Computed values

| formula | symmetry | system | functional | remark | substitution energy [eV] |
|---|---|---|---|---|---|
| Ga2NV3 | #213 | P replacing N (P_N), on 1 of 4 sublattice sites | DFT-LDA | doubtful: it includes the strain energy of another functional's geometry | 2.32 |
| SbSc4Te3 | #65 | Bi replacing Sb (Bi_Sb), on 1 of 4 sublattice sites | r2SCAN+SOC | doubtful: it includes the strain energy of another functional's geometry | 0.78 |
| WP2 | C2/m | S substituting for P (8-fold site), 1 in 24 | r²SCAN | - | 0.60 |
| SrCa3Pt8 | Cm | Ba substituting for Ca (next to 1 Ca, 12 Pt and 3 Sr), 1 in 9 | r²SCAN | - | 0.52 |
| Ag2Al5Sr | #71 | Au replacing Ag (Au_Ag), on 1 of 8 sublattice sites | AM05 | doubtful: it includes the strain energy of another functional's geometry | -0.98 |
| IrLa3O7 | #63 | Ru replacing Ir (Ru_Ir), on 1 of 4 sublattice sites | r²SCAN | - | -1.28 |
| CuRh5Ti4 | #123 | Au replacing Cu (Au_Cu), on 1 of 4 sublattice sites | HSE | doubtful: it includes the strain energy of another functional's geometry | 0.38 |
| AuIn2Ni2 | #127 | Zn replacing In (Zn_In), on 1 of 12 sublattice sites | PET-MAD-S 1.6 (machine-learned potential) | - | 0.30 |
| Y2V2O7 | C2/m | N substituting for O (site 3 of 3), 1 in 21 | GGA-PBEsol | - | 3.06 |
| hR24-WB3 | R-3m | Al substituting for B, 1 in 24 | rMS-RPBEl | doubtful: it includes the strain energy of another functional's geometry | 3.82 |
| LaCu3Ge2 | P63/mmc | Si substituting for Ge, 1 in 12 | r2SCAN+D3(BJ)-ATM | - | -0.03 |
| Ba4La3YTe8 | R-3m | Sr substituting for Ba (site 1 of 2), 1 in 8 | PET-OMat-S (machine-learned potential) | - | 0.30 |
| ordered Mg0.25Zn0.75S0.875Se0.125 | #156 | Te replacing S (Te_S) (site 4 of 7), on 1 of 21 sublattice sites | r²SCAN | - | 1.16 |
| PbS6Ta3 | #193 | Nb replacing Ta (Nb_Ta) (site 1 of 2), on 1 of 12 sublattice sites | r²SCAN | - | -0.17 |
| CaYZn10 | #47 | Li replacing Zn (Li_Zn) (site 2 of 5), on 1 of 20 sublattice sites | MS-B86bl | doubtful: it includes the strain energy of another functional's geometry | 0.06 |
| AgPt2Sc | #139 | Hf replacing Sc (Hf_Sc), on 1 of 8 sublattice sites | PET-MAD-S 1.6 (machine-learned potential) | - | 0.05 |
| BCo2HfRu | #10 | Ag replacing Ru (Ag_Ru), on 1 of 6 sublattice sites | GGA-PBEsol | - | 2.07 |
| AlMg5Pt6 | #71 | Ni replacing Pt (Ni_Pt) (13-fold site), on 1 of 12 sublattice sites | PET-OMat-S (machine-learned potential) | - | 1.23 |
| ordered BaAgAs0.5Sb0.5 | #187 | Si replacing As (Si_As), on 1 of 4 sublattice sites | HSE | - | 2.01 |
| titanium trialuminide | #12 | Sc replacing Ti (Sc_Ti), on 1 of 9 sublattice sites | MS-B86bl | doubtful: it includes the strain energy of another functional's geometry | 0.44 |
| ordered GeS0.125Se0.375Te0.5 | #6 | P replacing Te (P_Te) (site 4 of 4), on 1 of 8 sublattice sites | r2SCAN+rVV10 | - | 0.66 |
| ordered Cd0.25Hg0.75S0.25Te0.75 | #160 | Cu replacing Cd (Cu_Cd), on 1 of 4 sublattice sites | optPBE-vdW | doubtful: it includes the strain energy of another functional's geometry | 0.90 |
| As5In7Sb2 | #12 | S replacing Sb (S_Sb), on 1 of 4 sublattice sites | MACE-MPA-0 (machine-learned potential) | - | -1.15 |
| ordered Ga0.5Al0.5N | #160 | O replacing N (O_N) (next to 1 Al and 3 Ga), on 1 of 16 sublattice sites | r²SCAN | - | -0.50 |
| Co3Fe4Pd | #139 | Ru replacing Co (Ru_Co) (next to 4 Co and 8 Fe), on 1 of 12 sublattice sites | r²SCAN | - | 0.45 |
| C2SSiTi4 | #187 | B replacing C (B_C), on 1 of 8 sublattice sites | r2SCAN+D3(BJ) | - | 1.02 |
| kesterite-type CZGS | - | Be replacing Zn (Be_Zn), on 1 of 4 sublattice sites | vdW-DF3-opt2 | doubtful: it includes the strain energy of another functional's geometry | -0.55 |
| ferroelectric LN | - | Se replacing Nb (Se_Nb), on 1 of 8 sublattice sites | GGA-PBEsol | - | 8.16 |
| AgCd2InSe4 | #121 | Hg replacing Ag (Hg_Ag), on 1 of 4 sublattice sites | r²SCAN | - | 0.79 |
| Sc3InGaN5 | R3m | Cd substituting for In, 1 in 4 | HSE | doubtful: it includes the strain energy of another functional's geometry | 2.27 |
| ordered Mg2Si0.25Sn0.75 | #221 | In replacing Sn (In_Sn), on 1 of 6 sublattice sites | mBEEF | doubtful: it includes the strain energy of another functional's geometry | 0.63 |
| CaF4Pd | #140 | Bi replacing Ca (Bi_Ca), on 1 of 4 sublattice sites | PET-OMat-S (machine-learned potential) | - | 5.01 |